Computed values

Formula; Case; Method; Remark; Result
an N vacancy near the interface of Si3N4 on Si(001); 2.4 Å into the amorphous Si3N4 from interface 1, at a site bonded to 3 Si; DFT-r2SCAN; "one site in one model; one charge is only metastable; includes a wider rearrangement of the stack; not converged with the cell's size; the same calculation in HSE06 missed its lab check"; thermodynamic transition level ε(+1/0) relative to the Si valence band maximum 1.19 eV
a Si dangling bond (backed by three O) near the interface of SiO2 on Si(001) (model 3); 3.6 Å into the amorphous SiO2 from interface 2; TASK; "one site in one model; one charge is only metastable; the same calculation in HSE06 missed its lab check"; "thermodynamic transition level ε(+1/0) relative to the Si valence band maximum -0.31 eV; thermodynamic transition level ε(0/-1) relative to the Si valence band maximum 1.78 eV"